{"compound": "FeB-type titanium monosilicide", "system": "(001) facet, 12.4 Å film", "method": "BLYP", "electronic DOS in a window of about ±0.2 eV centered on the Fermi energy [states/eV per atom]": 0.786}
{"compound": "Ag2InSn", "space_group": "P2_1/m", "system": "(010) facet, 9.8 Å film", "method": "GGA-PBEsol", "electronic DOS in a window of about ±0.2 eV centered on the Fermi energy [states/eV per atom]": 0.388}